Calculated properties

When gaseous CuF(OH)⁻ (singlet, anion of: fluoro(hydroxo)copper) is calculated with ωB97X-D3(BJ), the Cu-F distance is 1.829 Å, the Cu-O distance is 1.837 Å and the F-Cu-O angle is 177 degrees.

When gaseous CuF2 is calculated with PBE0-D3(BJ), the Cu-F distance (centre to ligand) is 1.717 Å, the intrinsic atomic orbital charge on the central Cu is 1.48 e and the Bader charge on the central Cu is 1.39 e.